1. Li1 Na1 S1 (space group P4/nmm), mobile electrons: r2SCAN + SOC peak relaxation-time-normalized power factor at 300 K 2.4 ×10¹⁰ W/(m K² s), peak relaxation-time-normalized power factor at 600 K 6.9 ×10¹⁰ W/(m K² s), peak relaxation-time-normalized power factor at 900 K 20 ×10¹⁰ W/(m K² s)
2. H2 Li1 O2 P1 (space group C2/m), mobile electrons: r2SCAN + SOC peak relaxation-time-normalized power factor at 300 K 12 ×10¹⁰ W/(m K² s), peak relaxation-time-normalized power factor at 600 K 32 ×10¹⁰ W/(m K² s), peak relaxation-time-normalized power factor at 900 K 54 ×10¹⁰ W/(m K² s)
3. In1 Sb1 Te3 (space group R3m), mobile electrons: HSE06 + SOC peak relaxation-time-normalized power factor at 300 K 19 ×10¹⁰ W/(m K² s), peak relaxation-time-normalized power factor at 600 K 57 ×10¹⁰ W/(m K² s), peak relaxation-time-normalized power factor at 900 K 93 ×10¹⁰ W/(m K² s)
4. rosenhahnite (Ca3Si3O8(OH)2), mobile electrons: HSE06 + SOC peak relaxation-time-normalized power factor at 300 K 2.9 ×10¹⁰ W/(m K² s), peak relaxation-time-normalized power factor at 600 K 7.9 ×10¹⁰ W/(m K² s), peak relaxation-time-normalized power factor at 900 K 14 ×10¹⁰ W/(m K² s)
5. Al1 Au1 Te2 (space group Ibam), mobile electrons: r2SCAN + SOC peak relaxation-time-normalized power factor at 900 K with S at least 100 μV K⁻¹ in absolute value 10 ×10¹⁰ W/(m K² s)
6. PbZrO3 (space group Imma), holes: HSE06 + SOC peak relaxation-time-normalized power factor at 300 K with S at least 100 μV K⁻¹ in absolute value 7.5 ×10¹⁰ W/(m K² s)
7. B20 RhSi, mobile electrons: HSE06 + SOC peak relaxation-time-normalized power factor at 300 K 2.3 ×10¹⁰ W/(m K² s), peak relaxation-time-normalized power factor at 600 K 7.8 ×10¹⁰ W/(m K² s), peak relaxation-time-normalized power factor at 900 K 13 ×10¹⁰ W/(m K² s)
8. As2 Sr2 Zn1 (space group Cmc2_1), mobile electrons: HSE06 + SOC peak relaxation-time-normalized power factor at 300 K with S at least 100 μV K⁻¹ in absolute value 1.5 ×10¹⁰ W/(m K² s), peak relaxation-time-normalized power factor at 600 K with S at least 100 μV K⁻¹ in absolute value 9.4 ×10¹⁰ W/(m K² s), peak relaxation-time-normalized power factor at 900 K with S at least 100 μV K⁻¹ in absolute value 19 ×10¹⁰ W/(m K² s)
9. Ag1 As1 Ca1 O4 (space group Cmcm), valence-band holes: r2SCAN + SOC peak relaxation-time-normalized power factor at 300 K 24 ×10¹⁰ W/(m K² s), peak relaxation-time-normalized power factor at 600 K 48 ×10¹⁰ W/(m K² s), peak relaxation-time-normalized power factor at 900 K 59 ×10¹⁰ W/(m K² s)
10. Mg2 O14 Sb3 Y3 (space group R-3m), mobile electrons: HSE06 + SOC peak relaxation-time-normalized power factor at 300 K 2.6 ×10¹⁰ W/(m K² s), peak relaxation-time-normalized power factor at 600 K 7.1 ×10¹⁰ W/(m K² s), peak relaxation-time-normalized power factor at 900 K 13 ×10¹⁰ W/(m K² s)
11. Cl1 Mo1 O4 Tm1 (space group C2/m), valence-band holes: r2SCAN + SOC peak relaxation-time-normalized power factor at 300 K 27 ×10¹⁰ W/(m K² s), peak relaxation-time-normalized power factor at 600 K 36 ×10¹⁰ W/(m K² s), peak relaxation-time-normalized power factor at 900 K 41 ×10¹⁰ W/(m K² s)
12. ScAgGe (space group P-62m), electrons: HSE06 + SOC peak relaxation-time-normalized power factor at 300 K 2.2 ×10¹⁰ W/(m K² s), peak relaxation-time-normalized power factor at 600 K 2.6 ×10¹⁰ W/(m K² s), peak relaxation-time-normalized power factor at 900 K 4.4 ×10¹⁰ W/(m K² s)